Computed values

Calculations on Pb2SSe (space group C2/m, monoclinic) with PBEsol yield a shortest distance from Pb to another atom of 2.962 Å.